Computed values

Task: estimate the rev-vdW-DF2//r2SCAN+rVV10 result for adsorbed O3 on α-quartz SiO2(0001) carrying 9.7 F per square nanometre (molecular adsorbate, areal density 0.70 nm⁻²) (remark: not checked against measurements).
Answer: adsorbate binding energy E_b (more negative = stronger binding) -0.15 eV

Task: estimate the HSE06 result for substitutional Zn on the Y site (ZnY) in C-type Y2O3 (charge +2, spin 3/2, on the Y site with 6 O at a mean 2.28 Å, about C3 symmetry, nucleus: O with 3 Y at 2.30 to 2.39 Å, with the most spin, mean of 3 alike) (remark: a lower, rearranged state exists; the ground state is unsure).
Answer: isotropic ¹⁷O hyperfine constant A_iso -13.1 MHz, ¹⁷O anisotropic HFCC A_aniso (A∥ = A_iso + 2A_aniso) -40.6 MHz, eQV_zz/h at the ¹⁷O nucleus -15.5 MHz, electric field gradient asymmetry parameter 0.03, net spin within the atom's Voronoi cell 0.842 electrons and local s-channel spin population (PAW-sphere projection) 0.011 electrons

Task: estimate the harmonic transition-state theory on rev-vdW-DF2 result for the reaction chd* → cyclo[CH2CHCHCHCHCH]* + H* on Ru(0001) precovered with 1.9 chd per nm² (1.59 nm² cell, chd: 1,3-cyclohexadiene) (remark: this method missed its lab check on clean surfaces' barriers; any barrier to entering the layer is left out; may be too fast, as any rise to the separated fragments isn't counted).
Answer: log10(reaction probability per collision from the gas) at 300 °C, site blocking by the layer ignored 0.0

Q: What does r2SCAN give for an O atom (bonded to 3 Ga; 3.91 Å from the defect) at an O vacancy holding one H (charge +1; as H on metal; the missing O was bonded to 3 Ga; nearest metals Ga at 1.7 Å, Ga at 1.9 Å, Ga at 2.3 Å, Ga at 3.0 Å and Ga at 3.7 Å) in amorphous Ga2O3 (remark: such values missed their lab check; a learned potential made the glass)?
A: The ¹⁷O C_Q is 4.71 MHz and the quadrupolar asymmetry parameter η_Q is 0.64.